Simulation summary

[r2SCAN] VNbGe4 in C2/m: density of states within about 0.2 eV of the Fermi energy = 0.359 states/eV per atom